{"formula": "cubic Rh3Ru", "sg": "Pm-3m", "case": "(311) slab, 9.1 Å thick layer", "xc": "optB88-vdW", "calculated energy gap [eV]": 0.00}
{"formula": "CaZnAsH", "sg": "R-3m", "xc": "mBEEF", "harmonic mean of the directional hole effective masses [m0]": 0.218}
{"formula": "trigonal Al2Ga2NP3", "sg": "P3m1", "xc": "r²SCAN", "calculated widest gap in the density of states around E_F [eV]": 0.562, "calculated energy separation between the highest filled and lowest empty states [eV]": 0.562}
{"formula": "tetragonal La4Sr", "sg": "I4/mmm", "case": "(101) slab, 11.0 Å thick layer", "xc": "r²SCAN", "mean NN distance [angstrom]": 3.593, "separation of the film's two opposite outermost atomic planes [angstrom]": 9.984, "smallest interatomic separation [angstrom]": 3.491}
{"formula": "cubic AgFe5Ge2", "sg": "Pn-3m", "case": "well-separated dopants", "xc": "HSE06", "mean density of states in a window of roughly ±0.4 eV centred on E_F [states/eV per atom]": 0.420, "degree of spin polarisation around E_F [%]": -54.04, "total spin moment m_s of the cell [μB]": 29.28, "highest spin magnetic moment among all atomic sites [μB]": 3.064}
{"formula": "tetragonal Al2Ni2Sc", "sg": "P4/nmm", "case": "Lu_Sc, sublattice concentration 1/8", "xc": "HSE06", "remark": "doubtful: it includes the strain energy of another functional's geometry", "ΔE_sub [eV]": -0.12}
{"formula": "tetragonal gadolinium niobate", "sg": "I4_1/a", "xc": "PET-OMat-S (machine-learned potential)", "volume per atom [Å³/atom]": 13.2}
{"formula": "rhombohedral GeSi6C", "sg": "R3m", "case": "(11-20) slab, 3.7 Å thick layer", "xc": "BLYP", "E_vac − E_CBM [eV]": 3.91}
{"formula": "trigonal VMoC2", "sg": "P-3m1", "case": "(10-10) slab, 9.9 Å thick layer", "xc": "r²SCAN", "mean NN distance [angstrom]": 2.075, "separation of the film's two opposite outermost atomic planes [angstrom]": 8.678, "smallest interatomic separation [angstrom]": 1.982}
{"formula": "cubic AuRh3Mn4Sb4", "sg": "P-43m", "xc": "PBEsol+DMFT", "max. long-lived d moment (PM state) [μB]": 3.806, "maximum instantaneous local moment of a d shell [μB]": 3.921}
{"formula": "rhombohedral AlAg2NaF6", "sg": "R-3", "case": "Sr_Na, sublattice concentration 1/4", "xc": "AM05", "calculated widest gap in the density of states around E_F [eV]": 2.023, "calculated energy separation between the highest filled and lowest empty states [eV]": 0.000}
{"formula": "Ni3InAl2", "case": "(110) film, about 8 Å thick (on the ordered crystal's own axes), with Mg for the outermost Al", "xc": "r²SCAN", "WF [eV]": 4.19}